DFT results

Within MACE-MPA-0 (machine-learned potential), cubic SnTaSr2O6 [#225] (remark: without LO-TO splitting) is found to have a top optical phonon of 580 cm-1. Within MACE-MPA-0 (machine-learned potential), ZrVMn [Imma] (remark: without LO-TO splitting) is found to have a top optical phonon of 264 cm-1. Within SevenNet-0 (machine-learned potential), tetragonal Zn3Sn2As2O2 [#139] (remark: without LO-TO splitting) is found to have a top optical phonon of 457 cm-1. Within LDA, MgPbSn [Fmmm] (remark: without LO-TO splitting) is found to have a top optical phonon of 302 cm-1. SrCaPb2O6 [I-42m] was studied in MACE-MPA-0 (machine-learned potential) (remark: without LO-TO splitting), where its top optical phonon equals 659 cm-1. Within PET-OMAD-S (machine-learned potential), orthorhombic Sb3GaPAs3 [#25] (remark: without LO-TO splitting) is found to have a top optical phonon of 295 cm-1. wurtzite cadmium selenide [#186] (+3% axial strain along [0001] at fixed cross-section) was studied in PBEsol (remark: without LO-TO splitting), where its top optical phonon equals 173 cm-1. cubic niobium nitride was studied in PBE (remark: without LO-TO splitting), where its top optical phonon equals 375 cm-1.